Calculated properties

diamond-cubic Ge (Fd-3m), Ag migration by the interstitial mechanism, path: the lowest for long-range travel, charge +1 by DFT-PBEsol (remark: the same calculation in r2SCAN missed its lab check) → pressure derivative of the migration barrier, dE_m/dP 3.5 Å3, dE_m/dε for in-plane biaxial strain, (001) plane (ε > 0 in tension) -17 meV/%, lowest (signed) strain coefficient of the migration energy among orientations, under uniaxial tension along [110] -21 meV/%, largest (most positive) strain coefficient of the migration energy among orientations, under uniaxial tension along [110] 5 meV/%
H2Se adsorbed on α-cristobalite SiO2(101) with 2.4 –OSi(CH3)3 and 2.4 –OH per nm², molecularly adsorbed at 0.61 per nm² by r2SCAN+rVV10 (remark: not checked against measurements; one of several forms of this termination) → ΔE_ads (negative means binding) -0.44 eV
the reaction CH2NH2* → CHNH2* + H* on Ni(111) by r2SCAN+rVV10//rev-vdW-DF2 (remark: the same calculation in rev-vdW-DF2 missed its lab check) → activation barrier relative to the adsorbed reactant 0.54 eV
GaAs (F-43m), ordered alloy with P on 1 of 4 As sites, neutral Ga4As3P cell of symmetry P-43m, in shear on (111) along [11-2], other stresses relaxed by RPBE (remark: not checked against measurements; another distortion may set in much earlier; earlier instabilities weren't tested) → ideal shear strength τ_max (first peak of true stress vs. strain) 5.62 GPa, engineering shear strain γm corresponding to the stress maximum 31.5 %, change in ideal shear strength relative to the pure host 6.1 %
hexagonal BN, In replacing B by r2SCAN+rVV10 → Bader charge of the In atom in charge state +1 1.71 e, Bader charge of the In atom in charge state 0 1.68 e, Bader charge of the In atom in charge state -1 1.18 e, Bader charge of the In atom in charge state -2 0.85 e
gaseous pyridazine by binary-encounter-Bethe (BEB) theory on Hartree-Fock orbitals with an ωB97M-V threshold (remark: not checked against measurements) → total electron-impact ionization cross section Q_ion(10 eV) 0.126 Å², total electron-impact ionization cross section Q_ion(12 eV) 0.622 Å², total electron-impact ionization cross section Q_ion(15 eV) 1.69 Å², total electron-impact ionization cross section Q_ion(20 eV) 3.72 Å², total electron-impact ionization cross section Q_ion(30 eV) 7.17 Å², total electron-impact ionization cross section Q_ion(50 eV) 10.3 Å²
hydroxyl-terminated α-Al2O3(0001), 15.3 bridging OH per nm², reaction O-AlMe(OiPr)* + O3 → O-Al(OiPr)(OOOMe)* (oxidant's insertion; following O-H* + AlMe2(OiPr) → O-AlMe(OiPr)* + CH4; the grafted Al is bonded to one O and one OH of the surface), 1.37 nm² supercell by r2SCAN+rVV10 (remark: not checked against measurements) → energy change on going from the separated reactants to the product -3.65 eV, reaction energy at the most stable site found, from separated reactants to product -3.71 eV
anatase TiO2(101) without adsorbates, etch step *TiF2 + HF(g) → *TiF2-F + H (on 1 O) (HF splitting its H-F bond; once the site has reacted with 2 HF), 1.16 nm² supercell by HSE06-D3(BJ)//r2SCAN+rVV10 (remark: not checked against measurements; a lower path may exist) → activation energy from the adsorbed state 0.53 eV, TS energy relative to separated reactants -0.08 eV, transition-state energy relative to the final state, ETS − EFS 0.19 eV
orthorhombic NiSi (Pnma), free-standing (001) slab, 0.84 nm thick,, 12-atomic-layer slab, both surfaces Si-terminated, unrelaxed spacing of 0.59 Å to the subsurface Ni layer, ordered F adlayer (5.9 atoms/nm²) on the top surface, T = 300 K, transport along [010] by DFT-r2SCAN (remark: not checked against measurements; for the clean film: a slightly lower magnetic state may exist) → ballistic conductance relative to the clean film along the same crystal direction 0.871
RhCl(PF3)2 adsorbed on Rh(111) already carrying 6.4 Cl adatoms per square nanometre, supercell area of 1.57 nm² by optB88-vdW//rev-vdW-DF2 (remark: the same calculation in rev-vdW-DF2 missed its lab check on clean surfaces) → binding energy to the surface (negative if bound) -2.14 eV
Σ3 (110) twist grain boundary in rock-salt HfN by RPBE (remark: not checked against measurements) → work of separation, W_sep 2.64 J/m2
dissociative (e,2e) ionization of gas-phase Zn(SiCl3)Cl to SiCl3⁺ and neutral ZnCl by PBE0-D3(BJ)//ωB97X-D3(BJ) (remark: not checked against measurements) → 0 K thermochemical threshold energy 10.90 eV
O2_i molecule in a-In-Ga-Zn-O at an In:Ga:Zn atomic ratio of 5:1:3, at a site beside a void where it rests at charge 0 as a triplet O2 molecule, with O bonded to Zn at 2.47 Å, In at 2.64 Å, and O bonded to Zn at 2.40 Å by DFT-r2SCAN (remark: a learned potential made the glass; not checked against measurements, and a related check on crystals missed; one site in one model; includes a lasting rearrangement of the glass; in a larger cell the conduction band may take its electrons) → effective electron–electron correlation energy U 0.64 eV
In-Ga-Zn oxide (amorphous, 1:3:6 metal atomic ratio), Ga atom (with a share of the trapped electrons; neighbours O at 1.82, 1.87 and 1.93 Å; nearest metal Ga at 2.34 Å; 4.9 Å from the defect) at interstitial H (charge -1; as a hydroxyl; nearest metals Ga at 2.4 Å, Zn at 2.5 Å, Zn at 2.6 Å, Zn at 2.7 Å and Ga at 2.9 Å) by DFT-r2SCAN (remark: such values missed their lab check; a learned potential made the glass; metals trap two of the electrons, and in HSE06 such forms are almost never as stable as charge +1; includes a lasting rearrangement of the glass; the sign means little, as η is near 1) → ⁷¹Ga quadrupolar coupling constant C_Q -18.8 MHz, asymmetry ηQ of the quadrupole coupling tensor 0.94
F_O defect in a-In-Ga-Zn-O with a cation ratio of In:Ga:Zn = 2:2:1, O site originally coordinated by three In atoms at 2.05, 2.13 and 2.16 Å by DD-PBE0 (remark: a learned potential made the glass; not checked against measurements; one site in one model) → transition level (+/-) below Ec 0.11 eV
the gas-phase ion-pair formation e⁻ + LaCl3(PH3) → LaCl3⁻ + PH3⁺ + e⁻ by B2GP-PLYP-D3(BJ)//ωB97X-D3(BJ) (remark: not checked against measurements) → 0 K thermochemical threshold energy 9.02 eV
amorphous HfO2 with 6.7×10¹⁴ OH/cm², reaction O-H* + Hf(OtBu)4 → O-Hf(OtBu)3* + tBuOH (Hf(OtBu)4 = tetrakis(tert-butoxo)hafnium) at a full inhibitor layer of trimethoxy(propyl)silane (bound by Si(nPr)(OMe)3 + H* → SiC5H13O2* + CH4O; 2.5 per nm²), less one molecule per cell,, 1.19 nm² periodic slab, gas held at 10 Pa by transition-state theory on HSE06-D3(BJ)//r2SCAN+rVV10 (remark: not checked against measurements; crowded by its periodic images; from a constrained structure, not a true saddle; one patch of a glass that a learned potential made; the top may be a constrained point on the way into the layer; with estimated vibrations) → Arrhenius activation energy for reaction from the adsorbed state (250 °C) 1.25 eV, log10 of the rate constant from the adsorbed state in s⁻¹ at 250 °C -3.3
Si(001)-(2×1):H at an in-plane strain of −1.5%, reaction PH3(g) + H* → PH2* + H2(g) (exchange with a surface group; the two bonds swap partners) at a surface Si atom, 2.29 nm² supercell by HSE06-D3(BJ)//r2SCAN+rVV10 (remark: not checked against measurements) → ΔE_ads before reaction (negative if bound) -0.29 eV, energy change on going from the separated reactants to the separated products -0.36 eV, E(adsorbed products) − E(separated reactants), before desorption -0.42 eV, E_des (product) 0.06 eV
Si3N4 (P63/m), cleavage on the (0001) plane, β-Si3N4-type structure by DFT-r2SCAN (remark: this method missed its lab check; may depend on the slab's thickness; leaves out plastic flow and lattice trapping) → Griffith fracture toughness K_Ic 1.54 MPa m^0.5
InGaZnO4 (amorphous, quench rate = 3 K/ps), O atom (neighbours Ga at 1.84 Å (which has 4 O), Ga at 1.85 Å (5 O), Zn at 2.04 Å (4 O)), no defects, quench #4, broadening = 1 eV, energy calibrated to expt. ZnO peak by LAK with a full core hole on r2SCAN geometries (remark: such values missed their lab check; a learned potential made the glass) → E_onset (O K-edge, σ = 0.25 Mb) 532.98 eV, spectral centroid Ec of the oxygen K-edge absorption in the range 528 to 548 eV 538.32 eV, position of the 1st of 2 absorption peaks at the O K edge 535.2 eV, O K-edge absorption peak energy (2nd of 2 peaks) 537.1 eV
gas-phase reaction cyclo[CH2CH2CH2CH2CH2CH2] → cyclo[CH2CH2CH2CH2CHCH] + H2 by r2SCAN-D4//ωB97M-V (remark: the same calculation in ωB97M-V missed its lab check on main-group barriers) → enthalpy of activation at 298 K for a single step 480.6 kJ/mol
Pca2₁ HfO2 with 3.12% Ba on cation sites, compensated by vacancies on 1.56% of O sites, epitaxially strained to the (001) plane of the polar phase at 0% biaxial strain, in its own lowest-energy orientation, single Hf31BaO63 SQS by DFT-r2SCAN (remark: not checked against measurements) → energy relative to the polar orthorhombic Pca2_1 film 0.0 meV per formula unit
sinoite (Si2N2O), missing N atom next to an O antisite on the N site, charge +1, spin 1/2, about C1 symmetry, nucleus: Si with 1 O at 1.62 Å and 3 N at 1.71 to 1.73 Å, 3.0 Å from the atom with the most spin by DFT-HSE06 (remark: this charge is never the stable one; the isotropic part lacks core polarization) → Si-29 contact hyperfine constant -19.3 MHz, anisotropic ²⁹Si hyperfine constant b (A∥ = a + 2b) -1.60 MHz
rhombohedral LaAlO3 (R-3c), Ru on Al's site, with chemical potentials relative to the elements of 0 eV for Ru and 0 eV for Al by r2SCAN with HSE06 band edges (remark: not converged with the cell's size; not checked against measurements) → formation energy at the VBM for charge state +3 1.47 eV